Calculated properties

β-digallium triselenide in Cc, Pd interstitial (Pdᵢ) by r²SCAN -> change in cell volume induced by one extra palladium atom 15.6 Å³, change in the cell's net magnetic moment due to a single palladium interstitial 0.00 μ_B
Ti₃SiN in Cmcm, Pd interstitial (Pdᵢ) by r²SCAN -> change in cell volume induced by one extra palladium atom 23.7 Å³, change in the cell's net magnetic moment due to a single palladium interstitial 0.00 μ_B